Simulation summary

- Be3Mg3SeTe5 (P3m1): DFT (r2SCAN) average electron effective mass 0.43 m_e
- hexagonal CsMnBr3 (No. 194): DFT (r2SCAN) (remark: not the ground state) average electron effective mass 1.47 m_e
- Zn5HgS4Se2 (P3m1): DFT (r2SCAN) average electron effective mass 0.16 m_e
- hexagonal Y2O3 (No. 164): hybrid DFT (HSE06) average electron effective mass 0.75 m_e
- Ti3Pd3GeSi2 (Imm2): DFT-PBEsol (remark: doubtful) average electron effective mass 1.12 m_e
- cubic AgBGe4N4 (No. 215): BLYP average electron effective mass 0.71 m_e
- rhombohedral CaFeAs2O6 (No. 146): DFT-PBEsol (remark: doubtful: the gap is so narrow that the bands may be inverted) average electron effective mass 0.80 m_e
- orthorhombic CH2ClI (No. 33), under an applied pressure of 4 GPa: rVV10 average electron effective mass 1.05 m_e
- monoclinic ordered Cd0.2Zn0.8Se0.6Te0.4 (No. 8), ε_biax = +0.8% in the (001) plane: DFT-PBEsol average electron effective mass 0.07 m_e
- tetragonal ScZrTaO6 (No. 102): DFT-PBEsol average electron effective mass 1.39 m_e
- monoclinic KAlSe2 (No. 15): DFT-PBEsol average electron effective mass 0.25 m_e
- triclinic C11H20N2O3 (No. 1): vdW-DF (remark: doubtful) average electron effective mass 9.33 m_e
- orthorhombic MgAlNO (No. 26): DFT (LDA) average electron effective mass 0.31 m_e
- rhombohedral InAlO3 (No. 161): DFT-PBEsol average electron effective mass 0.28 m_e
- monoclinic C4H10Cl2N10Zn (No. 15), under an applied pressure of 8 GPa: rVV10 (remark: doubtful) average electron effective mass 6.90 m_e
- monoclinic Sr5CaO6 (No. 12): DFT (LDA) (remark: doubtful) average electron effective mass 0.50 m_e
- monoclinic RbKAuAs (No. 11): SOGGA average electron effective mass 0.33 m_e
- trigonal InAl5As3Sb3 (No. 156): MS1 average electron effective mass 0.11 m_e
- Rb2I3BrF2 (Amm2), Amm2 order with 0% unlike pairs: SOGGA average electron effective mass 0.36 m_e
- CsHgN3O6 (R3), -1.5% biaxial strain in the (0001) plane: hybrid DFT (HSE06) (remark: doubtful: two programs disagree under PBEsol) average electron effective mass 0.44 m_e
- orthorhombic C2HCl5 (No. 62), [001] axis strained uniaxially by +2.4%: DFT (LDA) average electron effective mass 2.06 m_e
- cubic Mg2GeO4 (No. 227), under an applied pressure of 2.5 GPa: DFT (r2SCAN) average electron effective mass 0.35 m_e
- Li2PbGeSe4 (I-42m): AM05 (remark: doubtful) average electron effective mass 0.33 m_e
- rhombohedral KAsSeTe (No. 160): DFT (LDA) average electron effective mass 0.12 m_e